Within HSE03, GeBi$_2$Se$_2$Te$_2$ (space group R3m) is found to have a calculated band gap E$_g$ of 0.46 eV.
Within PBE, Pb$_3$HfZrTiO$_9$ (space group Cm) is found to have a density ρ of 8.483 g cm⁻³, a ⟨d$_{NN}$⟩ of 2.083 Å, a lattice parameter a of 10.24 Å, a b of 5.803 Å, a cell parameter along the c axis of 7.137 Å and a cell angle beta (conventional cell) of 90.34 °.
Within MACE-MPA-0 (machine-learned potential), ZrSiGeO$_6$ (space group P2) is found to have a ΔE$_f$ of -2.62 eV/atom.
N substituting for O (next to 1 Sb and 1 Ta) in K2TaSbO6 (space group P4/mmm) (8.33% N) was studied in optB88-vdW (remark: doubtful: the cell's symmetry or starting geometry may have kept it from a lower structure), where its calculated electronic gap between occupied and empty levels equals 0.000 eV.